{"formula": "ZrNiAs", "sg": "Cmcm, No. 63", "case": "(001)-plane biaxial strain: +0.8%", "xc": "r2SCAN+D3(BJ)", "calculated band gap Eg [eV]": 0.0}
{"formula": "Hf3PtS2Se6", "sg": "P2/m, No. 10", "case": "uniaxially strained by +1% along [010], zero transverse strain", "xc": "rev-vdW-DF2", "strain energy [meV per atom]": 0.906, "uniaxial stress (tension positive) [GPa]": 1.318}
{"formula": "LaCoGe3", "sg": "I4mm, No. 107", "case": "+2% (001) biaxial strain, out-of-plane dimension fixed", "xc": "r²SCAN", "⟨dNN⟩ [Å]": 2.516, "minimum first-shell coordination distance d_min of Co [Å]": 2.307, "largest Co–ligand distance in the first coordination shell [Å]": 2.385}
{"formula": "SrNiZnSi", "sg": "R3m, No. 160", "xc": "SevenNet-l3i5 (machine-learned potential)", "mean atomic volume [Å³/atom]": 20}
{"formula": "CaY3Ga8", "sg": "R3m, No. 160", "xc": "r²SCAN", "mean atomic volume [Å³/atom]": 20}
{"formula": "Ti3PbO", "sg": "Pm-3m, No. 221", "xc": "r2SCAN+SOC", "magnetic moment [Bohr magnetons per atom]": 0.8}
{"formula": "ScInS2", "sg": "P63/mmc", "case": "-0.5% biaxial strain in the (10-10) plane", "xc": "PET-OMAD-S (machine-learned potential)", "strain energy [meV per atom]": 0.391, "average in-plane stress (σxx + σyy)/2 (tensile > 0) [GPa]": -0.579}
{"formula": "Cs2CuVO4", "sg": "Cmc21, No. 36", "xc": "PBE+U", "magnetic moment [Bohr magnetons per atom]": 0.0}
{"formula": "LaMnSbO6", "sg": "P312, No. 149", "case": "under 3 GPa", "xc": "HISS", "largest local spin magnetic moment μ_spin [Bohr magnetons]": 2.786}
{"formula": "CH3F", "sg": "P21/c", "xc": "rMS-RPBEl", "remark": "doubtful: it includes the strain energy of another functional's geometry", "E_form [eV atom⁻¹]": -0.5}
{"formula": "C13H12N2O2", "sg": "P-1", "case": "+2.4% biaxial strain in the (001) plane", "xc": "HSE06+D3", "me* [m_0]": 7.69}
{"formula": "Ti2NiLi5", "sg": "I4/mmm, No. 139", "xc": "r2SCAN-L", "remark": "doubtful: it includes the strain energy of another functional's geometry", "E_form [eV atom⁻¹]": 0.3}